Simulation summary

Formula  Symmetry  Case  Method  Remark  Result
rhombohedral HfNb2Cr2N5  R3m, No. 160  Fe incorporated on the Cr sublattice (site 1 of 2), substitution level 1/8  r2SCAN  -  lattice constant a 3.079 Å; lattice constant c 37.67 Å; mean distance from the doped site to its 6 nearest neighbours 2.197 Å; change in volume per atom 0.811 %
Ba8AuN2  P-1  O substituting for N, 1 in 6  AM05  -  density of states within about 0.4 eV of the Fermi level 0.606 states/eV per atom
Y5SiTe5  C2/m  -  r2SCAN  -  formation energy -1.58 eV/atom
Y2PtAg  P4/mmm  neutral Ag-on-Pt antisite, 32-atom cell, from the pure elements  PET-OMat-S (machine-learned potential)  -  formation energy 1.72 eV
TiVPtSe6  Cm  sheet, 1 layer  r2SCAN+D3(BJ)  -  formation energy -0.73 eV/atom
WMoS2Se2  P2/m  -  vdW-DF2  -  hole mass (harmonic mean over directions) 0.943 m_e
HfSn4SSe9  -  As incorporated on the Se sublattice (site 2 of 9) in a sheet, substitution level 1/18  HSE06  doubtful: the k-mesh, or the interpolation on it, may be too coarse  work function 6.06 eV
brownmillerite-type dicalcium aluminate  -  Ag incorporated on the Ca sublattice, substitution level 1/8  PBEsol  -  net spin moment of the cell 1 μB; largest spin moment on one atom 0.372 μB
WVS4  P-3m1  -  PBEsol  -  density of states within about 0.4 eV of the Fermi level 0.279 states/eV per atom; spin polarisation near the Fermi level -18.48 %; largest spin moment on one atom 0.851 μB
orthorhombic potassium hydrogen sulfide (KHS)  Cmcm, No. 63  P incorporated on the S sublattice, substitution level 1/8  HSE12s  -  computed widest gap near the Fermi level 1.644 eV; computed gap between filled and empty levels 1.549 eV; net spin moment of the cell 1 μB; largest spin moment on one atom 0.359 μB
TaSn4Se10  P-3m1  neutral Se vacancy (site 5 of 5), 45-atom cell, from the pure elements  HSE06+D3(BJ)  doubtful: it includes the strain energy of another functional's geometry  formation energy 1.44 eV
rhombohedral cesium lead fluoride  -  -  HSE06  -  computed widest gap near the Fermi level 4.635 eV; computed gap between filled and empty levels 4.635 eV
RhAl3S6  R-3  -  SevenNet-l3i5+D3(BJ) (machine-learned potential)  -  lowest optical phonon at the zone centre (negative if imaginary) 126.2 cm⁻¹
tetragonal Cs2SrCdAs2  P-4m2, No. 115  -  PBEsol  -  bulk modulus 22 GPa
orthorhombic Cs2MnSe2  Ibam, No. 72  Sb incorporated on the Se sublattice, substitution level 1/12  r2SCAN+rVV10  not the ground state  computed widest gap near the Fermi level 1.290 eV; computed gap between filled and empty levels 0.235 eV
Pd2Si  P31m  Fe substituting for Pd (11-fold site), 1 in 18  r2SCAN  doubtful: it includes the strain energy of another functional's geometry  substitution energy 1.23 eV
tetragonal Ag9Cu(101) surface  P4/mmm, No. 123  11.3 Å thick film  r2SCAN  -  mean distance to the nearest neighbour 2.779 Å; distance between the film's outermost nuclei 10.68 Å; shortest distance between two atoms 2.609 Å
Hf2Zr3S7Se3  -  sheet  HSE06  -  ionization energy 6.54 eV
monoclinic cobalt pyrophosphate (Co2P2O7)  C2/m, No. 12  (110) face, 15.0 Å thick film  HSE12  -  ionization energy 8.22 eV
Sr2PAt  R-3m  -  HSE06  -  computed band gap 2.44 eV
monoclinic Hg3Zn2Se2Te3(010) surface  Cm, No. 8  4.3 Å thick film  PBEsol  -  ionization energy 5.28 eV
tetragonal Cr2InSe4  I41/amd, No. 141  Al incorporated on the In sublattice, substitution level 1/4  r2SCAN  -  density of states within about 0.4 eV of the Fermi level 0.340 states/eV per atom; spin polarisation near the Fermi level 77.36 %; net spin moment of the cell 27.27 μB; largest spin moment on one atom 3.370 μB
MgAc2NiO6  Fm-3m  S substituting for O, 1 in 24  r2SCAN  -  lattice constant a 7.909 Å; mean distance from the doped site to its 2 nearest neighbours 2.168 Å; change in volume per atom 3.667 %
antifluorite potassium hexabromoiridate(IV)  -  neutral Ir vacancy, pure-element reservoirs, 36-atom supercell  MS-B86bl  doubtful: it includes the strain energy of another functional's geometry  formation energy 4.64 eV